DFT results

1. gaseous GaH3(OH2)⁺, doublet, cation of: aquatrihydridogallium: ωB97X-D3(BJ) highest Hirshfeld spin population of any monatomic H ligand on the central Ga atom 0.34, Hirshfeld spin population on the aqua ligand 0.02
2. gaseous GaH3(OMe2)⁺, doublet, cation of: (dimethyl ether)trihydridogallium: ωB97X-D3(BJ) highest Hirshfeld spin population of any monatomic H ligand on the central Ga atom 0.33, Hirshfeld spin population on the dimethyl ether ligand 0.03
3. gaseous GaH2(OH)⁻, doublet, anion of: dihydrido(hydroxo)gallium: ωB97X-D3(BJ) highest Hirshfeld spin population of any monatomic H ligand on the central Ga atom 0.07, Hirshfeld spin density on the hydroxide ligand 0.08